{"formula": "Sc5Au4Tl", "sg": "P4/mmm, tetragonal", "xc": "r²SCAN", "remark": "+0.92 eV and +0.95 eV on other faces", "atomic hydrogen adsorption energy minus CO adsorption energy from the r²SCAN meta-GGA [eV]": 2.98}